According to r²SCAN on HSE06 geometries, B on Si's site next to interstitial Co in diamond cubic Si (Fd-3m) (charge 0, spin 1, about C3v symmetry, nucleus: Si with 4 Si at 2.35 to 2.37 Å, 4.4 Å from the atom with the most spin, mean of 6 alike) has a local spin population from Voronoi analysis of 0.008 electrons.
At the ωB97X-D3(BJ) level, the [CH3CH2OH···Si(NH2)(OSiH3)3]‡ transition state on the gas-phase pathway to NH3 + Si(OSiH3)3(OCH2CH3) (singlet path; second reactant: a molecular model of an amino group on oxide; surface modeled: silicon oxynitride) shows a d(Si–O) of the forming bond of 1.98 Å and a Mayer bond order of the developing silicon–oxygen bond of 0.63.
At the r²SCAN+rVV10 level, the reaction AlMe2(OiPr) → AlMe2* + OiPr* (AlMe2(OiPr) = isopropoxodimethylaluminium) on clean Cu(111) (0.88 nm² periodic slab model) shows a Bader partial charge on the reacting Cu atom in the transition-state structure of 0.04 e, a Bader partial charge on the reacting Al atom in the transition-state structure of 2.09 e and a Bader partial charge on the reacting O atom in the transition-state structure of -1.16 e.
According to optB88-vdW//rev-vdW-DF2, SiH3F adspecies on the Si termination of tetragonal WSi2(112) (remark: the same calculation in rev-vdW-DF2 missed its lab check) has an adsorption energy, with more negative values meaning stronger binding of -0.32 eV and a formation energy E_f with respect to gaseous HF, SiH4 and H2 of -1.48 eV.
At the r²SCAN + transition-state theory with a kT/h prefactor level, an O vacancy near the SiO2/4H-SiC(11-20) interface (0.0 Å into the amorphous SiO2 from interface 1, total charge 0, reaction: Si-Si + H2 → Si-H + H-Si) (remark: one path at one site in one model; may include a change elsewhere in the stack; the reactants have a lower arrangement; not checked against measurements) shows a log10(k_f/s⁻¹) with zero-point energy correction at 125 °C of -10.0 and a log10(k_f/s⁻¹) with zero-point energy correction at 400 °C of -0.4.
According to HSE06, Sn at the Ga position in ZnInGaO4 (IGZO) (R3m, No. 160) has a shortest Sn–O separation, defect charge +1 of 1.98 Å and a magnitude of the Sn displacement from its lattice site for defect charge +1 of 0.01 Å.
According to r²SCAN, an In atom (bonded to 6 O at 2.11 to 2.33 Å) in amorphous InGaZnO_x (In/Ga/Zn molar ratio 3/1/2) (pristine, quenched model 3) (remark: such values missed their lab check, which had only other elements; a learned potential made the glass) has a QCC C_Q for In-115 of -168 MHz and an electric field gradient asymmetry parameter of 0.70.
According to r²SCAN, a Zn atom (bonded to 4 O; 2.54 Å from the defect) at an O vacancy holding one H (charge -1; as H on metal; the missing O was bonded to 2 In, 1 Ga and 1 Zn; nearest metals Zn at 1.8 Å, In at 1.8 Å, Zn at 2.5 Å, In at 2.7 Å and In at 3.5 Å) in amorphous In-Ga-Zn oxide (In:Ga:Zn = 4:1:1) (remark: not checked against measurements; a learned potential made the glass; it may ionize in a larger cell; metals trap two of the electrons, and in HSE06 such forms are almost never as stable as charge +1; without the cell's charged background, about 0.2 eV higher per unit of positive charge; with the core hole its sign may differ) has a Zn 1s binding energy shift in the initial-state approximation, relative to the Zn mean in the pristine film of 0.59 eV and an initial-state contribution to the Zn 1s binding energy shift, referenced to the same atom with no defect present of 0.42 eV.